MACE-MPA-0 (machine-learned potential) predicts that Mo3Nb2 (space group R-3m, no. 166) has a ΔE_f of -0.11 eV per atom.